DFT results

Crystal & Symmetry & Method & ΔEf [eV per atom] \\
\hline
trigonal Co3AgCu2 & P3m1, No. 156 & DFT-r2SCAN & 0.2 \\
HgAlBSnO6 & R3 & SevenNet-l3i5 (machine-learned potential) & -1.7 \\